At the HSE06 on r²SCAN geometries level, an O atom (bonded to 2 In and 1 Zn; to 2 In and 2 Zn without the defect; 3.69 Å from the defect) at an O vacancy holding one H (charge -1; as H on metal; the missing O was bonded to 2 In and 1 Zn; nearest metals Zn at 1.4 Å, Ga at 1.5 Å, In at 2.4 Å, Zn at 2.9 Å and Zn at 3.5 Å) in amorphous InGaZnO4 (cooled at 3 K/ps) (remark: such values missed their lab check; a learned potential made the glass; metals trap two of the electrons, and in HSE06 such forms are almost never as stable as charge +1; the sign means little, as η is near 1) shows a nuclear quadrupole coupling constant C_Q of ¹⁷O of -3.31 MHz.